Simulation summary

Task: estimate the DFT (PBEsol) result for AlRbS₂ [Ama2, orthorhombic].
Answer: calculated band gap 3.21 eV

Q: What does DFT (PBEsol) give for SnAuSb [F-43m, cubic] (remark: doubtful)?
A: The density of electronic states g(E) within roughly 0.4 eV on either side of the Fermi level is 0.474 states/eV per atom.

Task: estimate the rVV10 result for a nanosheet of CoMnSe₂ [P-4m2, tetragonal] (4 layers thick) (remark: doubtful).
Answer: total magnetic moment per atom 0.34 μB per atom

Q: What does DFT-LDA give for a neutral missing Mo atom (site 3 of 3) in CoMo₅Ta₆ [Immm, orthorhombic] (24-atom supercell)?
A: The density of electronic states g(E) within roughly 0.4 eV on either side of the Fermi level is 0.733 states/eV per atom.